Task: estimate the GGA-PBEsol result for BaSrZn4 (P6/mmm) (on the lattice of BaSrAu4).
Answer: density of states N(E) averaged over approximately E$_{F}$ ± 0.2 eV 0.870 states/eV per atom, intraband plasma frequency ω$_{p}$ (isotropic average) 4.207 eV, in-plane Drude plasma frequency 4.620 eV, Drude plasma energy ħω_p along the c axis 3.227 eV, orientation-averaged ρλ product 14.03 10⁻¹⁶ Ω m² and in-plane ρ$_{0}$ × λ (⊥ c) 12.07 10⁻¹⁶ Ω m²

Task: estimate the DFT-LDA result for Nb2BSb (P63/mmc) (on the lattice of Nb2BAs).
Answer: density of states N(E) averaged over approximately E$_{F}$ ± 0.2 eV 0.305 states/eV per atom

Q: What does DFT-LDA give for W8NbMo (P-1) (-1.5% biaxial strain in the (001) plane) (remark: doubtful)?
A: The density of states N(E) averaged over approximately E$_{F}$ ± 0.2 eV is 0.468 states/eV per atom.

Q: What does r2SCAN+rVV10 give for Zr2VSi2Ge (Cmmm)?
A: The density of states N(E) averaged over approximately E$_{F}$ ± 0.2 eV is 0.631 states/eV per atom, the spin polarisation in the vicinity of the Fermi level is 23.88 % and the maximum local spin moment is 0.876 Bohr magnetons.

Task: estimate the HSE result for MoPt$_{4}$ (I4/m) (-1% biaxial strain in the (001) plane).
Answer: density of states N(E) averaged over approximately E$_{F}$ ± 0.2 eV 0.659 states/eV per atom, elastic strain energy 3.951 meV/atom and avg. in-plane stress (+ = tension) -4.128 GPa

Task: estimate the OFR2 result for NaMgLaAg (F-43m) (on the lattice of CaMgLaAg).
Answer: density of states N(E) averaged over approximately E$_{F}$ ± 0.2 eV 0.975 states/eV per atom and Fermi velocity averaged over the Fermi surface 3.247 10⁵ m/s

Q: What does HISS give for LaPt$_{2}$Cu$_{2}$ (P4/mmm)?
A: The density of states N(E) averaged over approximately E$_{F}$ ± 0.2 eV is 0.276 states/eV per atom.

Task: estimate the rev-vdW-DF2 result for scandium monoselenide (P$\bar{6}$m2).
Answer: density of states N(E) averaged over approximately E$_{F}$ ± 0.2 eV 1.414 states/eV per atom, Fermi velocity averaged over the Fermi surface 2.213 10⁵ m/s, intraband plasma frequency ω$_{p}$ (isotropic average) 3.646 eV, in-plane Drude plasma frequency 3.801 eV, Drude plasma energy ħω_p along the c axis 3.315 eV and orientation-averaged ρλ product 10.45 10⁻¹⁶ Ω m²

Task: estimate the r²SCAN result for TiRhCuGa (F$\bar{4}$3m) (on the lattice of TiRhCuSn).
Answer: density of states N(E) averaged over approximately E$_{F}$ ± 0.2 eV 0.808 states/eV per atom, Fermi velocity averaged over the Fermi surface 2.930 10⁵ m/s and maximum local spin moment 0.000 Bohr magnetons

Task: estimate the r²SCAN result for YRuCu (Imma).
Answer: density of states N(E) averaged over approximately E$_{F}$ ± 0.2 eV 0.583 states/eV per atom

Q: What does r2SCAN+rVV10 give for TiRu$_{2}$NiAl$_{2}$ (Cmmm)?
A: The density of states N(E) averaged over approximately E$_{F}$ ± 0.2 eV is 0.208 states/eV per atom.

Q: What does OFR2 give for Zr$_{4}$CdGa (I422)?
A: The density of states N(E) averaged over approximately E$_{F}$ ± 0.2 eV is 1.144 states/eV per atom.

Task: estimate the TM result for CrNi$_{4}$ (I4/m).
Answer: density of states N(E) averaged over approximately E$_{F}$ ± 0.2 eV 1.260 states/eV per atom

Q: What does r2SCAN+SOC give for Pt$_{2}$Au (I4/mmm)?
A: The density of states N(E) averaged over approximately E$_{F}$ ± 0.2 eV is 0.989 states/eV per atom.

Task: estimate the GGA-PBEsol result for Zr$_{3}$PtRh$_{2}$Zn$_{3}$ (P$\bar{6}$2m) (on the lattice of Zr3PtNi2Zn3).
Answer: density of states N(E) averaged over approximately E$_{F}$ ± 0.2 eV 0.653 states/eV per atom

Task: estimate the r2SCAN+SOC result for Nb$_{2}$W$_{5}$ (R$\bar{3}$m).
Answer: density of states N(E) averaged over approximately E$_{F}$ ± 0.2 eV 0.371 states/eV per atom

Q: What does GGA-PBEsol give for ScTiAg$_{4}$Al$_{2}$ (P4/mmm)?
A: The density of states N(E) averaged over approximately E$_{F}$ ± 0.2 eV is 0.339 states/eV per atom.

Task: estimate the AM05 result for TaAl3 (Pm-3m).
Answer: density of states N(E) averaged over approximately E$_{F}$ ± 0.2 eV 0.546 states/eV per atom and Fermi velocity averaged over the Fermi surface 5.685 10⁵ m/s

Q: What does GGA-PBEsol give for Ta4Ni3 (P6/mmm)?
A: The density of states N(E) averaged over approximately E$_{F}$ ± 0.2 eV is 0.892 states/eV per atom, the G$_{Hill}$ is 125.6 GPa, the VRH-averaged elastic modulus E is 318.6 GPa, the C11 is 425.6 GPa, the C12 is 135.5 GPa and the C13 is 121.8 GPa.

Task: estimate the GGA-PBEsol result for Sr$_{2}$HfAlO$_{6}$ (Fm$\bar{3}$m).
Answer: density of states N(E) averaged over approximately E$_{F}$ ± 0.2 eV 0.479 states/eV per atom, G$_{Hill}$ 90.74 GPa, VRH-averaged elastic modulus E 229.9 GPa, C11 303.4 GPa, C12 95.08 GPa and C44 82.74 GPa

Task: estimate the GFN1-xTB (tight binding) result for NbWSSe$_{3}$ (P3m1) (+0.8% biaxial strain in the (0001) plane) (remark: doubtful: it relaxed to a cell whose proportions differ from the given one's by over 8%).
Answer: density of states N(E) averaged over approximately E$_{F}$ ± 0.2 eV 0.813 states/eV per atom, elastic strain energy 1.178 meV/atom and avg. in-plane stress (+ = tension) 1.301 GPa

Q: What does r2SCAN+D3(BJ)-ATM give for LaAuZnP$_{2}$ (P3m1) (on the lattice of LaAuZnAs2)?
A: The density of states N(E) averaged over approximately E$_{F}$ ± 0.2 eV is 0.042 states/eV per atom.

Task: estimate the DFT-LDA result for ordered K$_{0.5}$Na$_{0.5}$InSi (P4mm) (remark: doubtful).
Answer: density of states N(E) averaged over approximately E$_{F}$ ± 0.2 eV 0.166 states/eV per atom

Q: What does HSE give for Y2CdCu3 (P4mm)?
A: The density of states N(E) averaged over approximately E$_{F}$ ± 0.2 eV is 0.243 states/eV per atom.

Task: estimate the r2SCAN+rVV10 result for WPt2SSe5 (P3m1).
Answer: density of states N(E) averaged over approximately E$_{F}$ ± 0.2 eV 0.134 states/eV per atom

Q: What does HSE give for Nb2AuB2 (Cmmm)?
A: The density of states N(E) averaged over approximately E$_{F}$ ± 0.2 eV is 0.239 states/eV per atom.

Task: estimate the GAM result for ZrMo$_{3}$B$_{4}$ (Pmm2).
Answer: density of states N(E) averaged over approximately E$_{F}$ ± 0.2 eV 0.383 states/eV per atom

Q: What does r²SCAN give for Zr$_{2}$Co (I4/mcm)?
A: The density of states N(E) averaged over approximately E$_{F}$ ± 0.2 eV is 1.043 states/eV per atom.

Task: estimate the r²SCAN result for ZnAgIn (P4/nmm) (on the lattice of AuAgIn).
Answer: density of states N(E) averaged over approximately E$_{F}$ ± 0.2 eV 0.245 states/eV per atom, intraband plasma frequency ω$_{p}$ (isotropic average) 7.422 eV, in-plane Drude plasma frequency 7.992 eV, Drude plasma energy ħω_p along the c axis 6.125 eV, orientation-averaged ρλ product 11.64 10⁻¹⁶ Ω m² and in-plane ρ$_{0}$ × λ (⊥ c) 10.06 10⁻¹⁶ Ω m²

Task: estimate the r2SCAN+rVV10 result for Nb5V2 (R-3m).
Answer: density of states N(E) averaged over approximately E$_{F}$ ± 0.2 eV 1.448 states/eV per atom

Q: What does r²SCAN give for ordered Ta$_{0.5}$Nb$_{0.5}$Al$_{3}$ (P4/mmm) (on the lattice of TaNbW6)?
A: The density of states N(E) averaged over approximately E$_{F}$ ± 0.2 eV is 0.998 states/eV per atom.

Task: estimate the GGA-PBEsol result for Mg3Cu2In (P4/mmm) (+1.5% biaxial strain in the (001) plane, other dimensions held).
Answer: density of states N(E) averaged over approximately E$_{F}$ ± 0.2 eV 0.305 states/eV per atom